CaZn₂As₂(10-11) (P-3m1), 12.9 Å slab / r2SCAN+rVV10 (remark: doubtful: it includes the strain energy of another functional's geometry) / γ_surf: 1.01 J/m²
zinc-blende gallium phosphide(1 1 0) (F-43m), 17.3 Å slab / vdW-DF-C09 (remark: doubtful: it includes the strain energy of another functional's geometry) / γ_surf: 1.04 J/m² [experiment: surface energy = 1.9 J/m² (zinc-blende, (110) face)]
ScVGe₂Si₂(0 1 0) (Amm2), 3.6 Å slab / DFT (PBEsol) / γ_surf: 1.67 J/m²
LaNi₂SiGe(1 1 0) (I4mm), 8.2 Å slab / SevenNet-0 (machine-learned potential) / γ_surf: 1.02 J/m²
LiCu₂F₅(0 0 1) (Cmcm), 4.9 Å slab / PET-OMat-S (machine-learned potential) / γ_surf: 0.44 J/m²
ordered PbTe₀.₅S₀.₅(11-20) (R-3m), 8.7 Å slab / PET-MAD-S 1.6 (machine-learned potential) / γ_surf: 0.25 J/m²
NbMo(0 1 0) (Cmmm), 4.5 Å slab / DFT (PBE) (remark: doubtful: it includes the strain energy of another functional's geometry) / γ_surf: 2.57 J/m²
aluminum(1 1 0) (Fm-3m), 8.5 Å slab / DFT (PBE) (remark: doubtful: it includes the strain energy of another functional's geometry) / γ_surf: 1.06 J/m² [experiment: Al (Fm-3m): mean surface energy = 0.98 J/m²]
B27 titanium monosilicide(0 1 0), 9.1 Å slab / WC (remark: doubtful: it includes the strain energy of another functional's geometry) / γ_surf: 2.20 J/m²
Ti₂SnGeO₈(0 0 1) (Immm), 9.8 Å slab / rigid-ion Morse (force field) / γ_surf: 1.76 J/m²
delta-titanium nitride(1 1 0), 9.0 Å slab / DFT (PBEsol) (remark: doubtful: it includes the strain energy of another functional's geometry) / γ_surf: 2.92 J/m²
Ti₅MoN₆(1 0 0) (C2/m), 4.5 Å slab / PET-OMat-S (machine-learned potential) / γ_surf: 2.51 J/m²
La₃ScGe₃(11-20) (P-6m2), 11.7 Å slab / vdW-DF2 (remark: doubtful: it includes the strain energy of another functional's geometry) / γ_surf: 0.98 J/m²
D022-TiGa₃(1 0 0) (I4/mmm), 7.6 Å slab / DFT (PBE) / γ_surf: 1.42 J/m²
InAlNSb(11-20) (P3m1), 7.7 Å slab / DFT (PBEsol) / γ_surf: 0.22 J/m²
TiAl2 (I41/amd), (001) surface, 12.1 Å film / DFT (PBE) (remark: doubtful: it includes the strain energy of another functional's geometry) / γ_surf: 1.68 J/m²
VPtNi(1 1 0) (Imm2), 8.7 Å slab / PET-OMat-S (machine-learned potential) / γ_surf: 2.05 J/m²
Ba2AgSb (Fm-3m), (110) surface, 8.9 Å film / DFT (PBE) / γ_surf: 0.43 J/m²
zinc-blende indium nitride(1 1 0), 5.3 Å slab / PBE+D3(BJ) (remark: doubtful: it includes the strain energy of another functional's geometry) / γ_surf: 1.63 J/m²
CoNiSi4 (R-3m), (11-20) surface, 3.7 Å film / DFT-LDA / γ_surf: 1.83 J/m²
hexagonal niobium disilicide(0001), 4.4 Å slab / DFT-LDA (remark: doubtful: it includes the strain energy of another functional's geometry) / γ_surf: 2.41 J/m²
Al3PAs2 (I-4m2), (100) surface, 7.9 Å film / DFT (PBEsol) / γ_surf: 0.85 J/m²
ZrSiS (P4/nmm), (100) surface, 16.0 Å film / TPSS (remark: doubtful: it includes the strain energy of another functional's geometry) / γ_surf: 1.70 J/m²
GaAlO₃(10-11) (R-3), 8.1 Å slab / optB88-vdW (remark: doubtful: it includes the strain energy of another functional's geometry) / γ_surf: 2.12 J/m²